{"compound": "K2Cd2Cl3I3", "space_group": "P-4m2", "method": "GGA-PBE", "computed lowest direct bandgap [eV]": 1.149}
{"compound": "LiAg₂H₆", "space_group": "P321", "system": "(101̄0) in-plane biaxial strain of -1.5%", "method": "GGA-PBEsol", "average volume per atom [Å³/atom]": 8.7}
{"compound": "WSe3", "space_group": "P6/mmm", "method": "PET-OMAD-S (machine-learned potential)", "stiffness matrix element C44 [GPa]": 9.94, "ν_VRH": 0.310, "v_L (polycrystal) [km/s]": 4.237, "polycrystalline shear wave velocity [km/s]": 2.224, "Debye characteristic temperature from elastic data [K]": 234.6}
{"compound": "WMo₂ReS₈", "space_group": "Pmm2", "method": "PBE+D3(BJ)", "formation enthalpy [eV atom⁻¹]": -0.84}